Computed values

1. gaseous LaCp2(SiH3), name: bis(cyclopentadienyl)(silyl)lanthanum: ωB97X-D3(BJ) net atomic charge of lanthanum in the Hirshfeld scheme 0.65 e, Hirshfeld fragment charge of each Cp -0.14 e, silyl Hirshfeld charge -0.36 e
2. gaseous La(NHMe)3⁻, doublet, anion of: tris(methylamido)lanthanum: ωB97X-D3(BJ) net atomic charge of lanthanum in the Hirshfeld scheme 0.17 e, Hirshfeld charge on each methylamido ligand -0.39 e, Hirshfeld ρs(La) 0.89, Hirshfeld spin population on each methylamido ligand 0.03